DFT results

Formula & Symmetry & System & Theory & Remark & Result \\
\hline
the gas-phase reaction AlH3(NMe3) → AlH(NMe3) + H2 & - & - & r²SCAN-D4//PBE0-D3(BJ) & not checked against measurements & ΔH_rxn at 298 K 198.8 kJ mol⁻¹ \\
amorphous InGaZnO₄ quenched at 3 K/ps & - & O atom (bonded to 1 Ga and 2 Zn; 3.91 Å from the defect) at an O vacancy (charge +2; the missing O was bonded to 1 In, 1 Ga and 1 Zn; nearest metals Zn at 2.3 Å, Zn at 2.8 Å, Ga at 3.0 Å, Ga at 3.0 Å and In at 3.2 Å) & HSE06 on r²SCAN geometries & such values missed their lab check; a learned potential made the glass & ¹⁷O C_Q 4.20 MHz \\
single Al atom on free-standing graphene with a six-atom hole (one ring) & - & adsorbed state, relaxed & r²SCAN+rVV10 & this method missed its lab check & perpendicular distance from the mid-plane of the sheet 0.00 Å \\
NiSi & Pnma, No. 62 & freestanding 3 nm (010) film, 18 monolayers, 300 K, transport along [100], projected onto atomic spheres & r2SCAN & - & fraction of the ballistic conductance carried by surface states (more than 75% of their weight within 5 Å of the surface) 1 % \\